DFT results

When 1T-TiSe2 (space group P-3m1) (-0.75% uniaxial strain along [11-20]) is calculated with r2SCAN+D3(BJ), the average strain perpendicular to the loading direction is 0.177 %.
We ran r2SCAN meta-GGA on In3As2Sb (space group P-3m1) (+2.4% uniaxial strain along [0001]) and found that its average strain perpendicular to the loading direction is -0.691 %.